MACE-MPA-0+D3(BJ) (machine-learned potential) predicts that a neutral Cd vacancy (site 3 of 4) in Cd4Hg3Te7 [Imm2] (28-atom cell, from the pure elements) has a defect formation energy of 2.02 eV.
PBEsol predicts that the (100) surface of NbZnGa [P4/nmm] (9.2 Å film) has a surface energy γ of 2.16 J m-2.